Computed values

At the PBE+D3(BJ) level, trigonal ordered TiSTe0.25Se0.75 [P3m1] shows a formation energy of -1.23 eV per atom. According to PET-MAD-S 1.6+D3(BJ) (machine-learned potential), monoclinic HfN4Si2 [P21/m] has a cell volume per atom of 12.2 A^3/atom. According to PBE, triclinic CoGe4Ru7Si4 [P1] (two solute atoms near each other) has a M_tot per cell of 2 μB and a highest spin moment of any atom of 0.824 μB. According to r2SCAN, a neutral missing manganese atom in tetragonal MnO2 [P42nm] (36-atom supercell, O-rich conditions) has a ΔEf of 4.93 eV. At the HSE06 level, the chalcopyrite As2SnZn (1 1 0) surface (6.2 Å thick film) shows an electron affinity (EA) of 4.79 eV. According to PBE, the (010) surface of W2Si3Ge [Amm2] (6.9 Å film) has a computed Eg of 0.00 eV. According to PBE, a (10-10)-oriented film of AuLiSn (approximately 8 Å thick, with Zn on the outermost Sn sites) has a mean nearest-neighbour (NN) spacing of 2.761 Å, a thickness t measured between outermost atomic centres of 6.841 Å and a substituent–host nearest-neighbor distance in the film of 2.590 Å. At the SevenNet-0 (machine-learned potential) level, monoclinic LuO8ScTa2 [Cm] shows a vt (polycrystal) of 2.618 km/s and a θD from elastic constants of 359.9 K.